First-principles data

compound	symmetry	theory	result
ScTiAl4	F-43m	DFT-PBEsol	electronic DOS in a window of about ±0.2 eV centered on the Fermi energy 0.489 states/eV per atom; isotropic shear modulus μ (Hill approximation) 87.25 GPa; Hill-averaged Young's modulus 204.7 GPa; C11 228.1 GPa; C12 42.30 GPa; C44 83.68 GPa
ScHf2N3	P-3m1	DFT-PBEsol	electronic DOS in a window of about ±0.2 eV centered on the Fermi energy 0.249 states/eV per atom; isotropic shear modulus μ (Hill approximation) 178.9 GPa; Hill-averaged Young's modulus 435.6 GPa; C11 489.6 GPa; C12 133.8 GPa; C13 150.9 GPa
TiGe	Immm	hybrid DFT (HSE06)	electronic DOS in a window of about ±0.2 eV centered on the Fermi energy 0.372 states/eV per atom
Mo2N	P6_3/mmc	HSE12s+SOC	electronic DOS in a window of about ±0.2 eV centered on the Fermi energy 0.519 states/eV per atom